Within r²SCAN, RhBiP (space group P2$_1$/c, no. 14) is found to have a reflectance (450 nm) of 55 %, a reflectance (550 nm) of 54 %, a reflectance (633 nm) of 52 % and a reflectance (650 nm) of 51 %.
Mg$_2$Ni$_2$RuZn$_5$ (space group P4/mbm, no. 127) was studied in r²SCAN, where its mean Bader charge (Mg) equals 1.59 e, its mean Bader charge (Ni) equals -0.90 e, its mean Bader charge (Ru) equals -0.62 e and its mean Bader charge (Zn) equals -0.15 e.
trihydrogen hexacyanocobaltate (space group P$\bar{3}$1m, no. 162) was studied in r²SCAN, where its volume equals 12.4 Å³ per atom.
Within r²SCAN, Ca$_5$Pd$_4$In (space group P4/mmm, no. 123) is found to have a permittivity at 633 nm (ε1) of -10 and a permittivity at 633 nm (ε2) of 7.6.
Within r2SCAN+rVV10, C$_{10}$H$_8$MnN$_6$O$_4$S$_2$ (space group P$\bar{1}$, no. 2) is found to have a bulk modulus of 18 GPa.
NbRh$_4$Pt$_4$ (space group I4/mmm, no. 139) was studied in r²SCAN, where its calculated band gap with spin-orbit coupling equals 0.00 eV.
Within r²SCAN, Zr$_2$AlGe (space group P2$_1$/m, no. 11) is found to have a volume of 19.2 Å³ per atom.
Within r2SCAN+rVV10, RaGaSnH (space group P3m1, no. 156) is found to have a mean electron mass of 0.04 electron masses.
Ga$_2$AlSb$_3$ (space group I$\bar{4}$m2, no. 119) was studied in r2SCAN+rVV10, where its mean electron mass equals 0.11 electron masses.
Within r2SCAN+U, CoSO4 (space group Pmn21) is found to have a largest spin moment within a sphere of 2.63 μB and a best other order less best altermagnet of -3.2 meV per magnetic atom. In the lab, CoSO4 (β, Pnma) shows an ordered moment of 3.8 μB (for Co, 4.2 K).
Within r2SCAN+rVV10, CH$_5$SeSBr$_3$ (space group P1, no. 1) is found to have a distance to the next valence band of 0.13 eV.
Within r2SCAN+U+rVV10 shifted to the HSE06 gap, fresnoite-type (NH$_4$)$_2$V$_3$O$_8$ is found to have an onset of direct absorption at 1 per μm of 2.99 eV, a calculated onset above band gap of 0.04 eV, an onset of direct absorption at 10 per μm of 3.09 eV, a direct absorption at 589 nm of 0.00 per μm and an efficiency of an ideal solar cell 0.5 μm thick by direct absorption of 4.6 %.
Within r²SCAN, PdIn$_2$ (space group Fm$\bar{3}$m, no. 225) is found to have a states at the Fermi level per eV per atom of its element (Pd 4d) of 0.17, a states at the Fermi level per eV per atom of its element (In 5s) of 0.073 and a states at the Fermi level per eV per atom of its element (In 5p) of 0.36.
Ti9In3O2 (space group C2) was studied in r²SCAN (remark: elastically unstable), where its elastic constant (C44) equals 14.9 GPa, its elastic constant (C55) equals 63.7 GPa, its elastic constant (C66) equals 49.3 GPa, its elastic constant (C15) equals 18.0 GPa, its elastic constant (C25) equals -22.3 GPa and its elastic constant (C35) equals 6.7 GPa.
Within r²SCAN, CsCl-type LaTl (space group Pm-3m) is found to have a permittivity at 633 nm (ε1) of -8.2 and a permittivity at 633 nm (ε2) of 22.
Within r²SCAN, Sr$_2$Zn$_3$InGe$_4$ (space group P$\bar{4}$m2, no. 115) is found to have a reflectance (450 nm) of 55 %, a reflectance (550 nm) of 54 %, a reflectance (633 nm) of 53 % and a reflectance (650 nm) of 53 %.
Fe3Pt4Cu2 (space group C2/m) was studied in r²SCAN, where its field gradient Vzz (Cu) equals 2.23 ×10²¹ V/m², its field gradient's asymmetry (Cu) equals 0.51, its quadrupole coupling size (Cu) equals 11.8 MHz and its highest NQR line (Cu) equals 6.17 MHz.
Within r²SCAN, Rb$_5$NbO$_4$F$_2$ (space group Amm2, no. 38) is found to have a mean Bader charge (Rb) of 0.86 e, a mean Bader charge (Nb) of 2.61 e, a mean Bader charge (O) of -1.29 e and a mean Bader charge (F) of -0.88 e.
CdBeSe$_2$ (space group Cm, no. 8) was studied in r²SCAN, where its mean electron mass equals 0.19 electron masses.
Within r2SCAN+rVV10, RbTlCdBr$_4$ (space group P2$_1$/m, no. 11) is found to have a mean Bader charge (Rb) of 0.86 e, a mean Bader charge (Tl) of 0.70 e, a mean Bader charge (Cd) of 0.99 e and a mean Bader charge (Br) of -0.64 e.
Within r2SCAN shifted to the HSE06 gap, rhombohedral scandium(III) fluoride (space group R$\bar{3}$c, no. 167) is found to have an onset of direct absorption at 1 per μm of 9.31 eV, a calculated onset above band gap of 0.43 eV, an onset of direct absorption at 10 per μm of 9.36 eV, a direct absorption at 589 nm of 0.00 per μm and an efficiency of an ideal solar cell 0.5 μm thick by direct absorption of 0.0 %.
Sc$_3$IrO (space group Cmcm, no. 63) was studied in r²SCAN, where its elastic constant (C44) equals 46.9 GPa, its elastic constant (C55) equals 78.4 GPa and its elastic constant (C66) equals 74.1 GPa.
VFe$_5$Ni$_6$ (space group C2/m, no. 12) was studied in r²SCAN, where its net moment equals 1.31 μB per atom.
MoPd$_9$Ag$_2$ (space group P4/mmm, no. 123) was studied in r²SCAN, where its mean Bader charge (Mo) equals 1.10 e, its mean Bader charge (Pd) equals -0.15 e and its mean Bader charge (Ag) equals 0.14 e.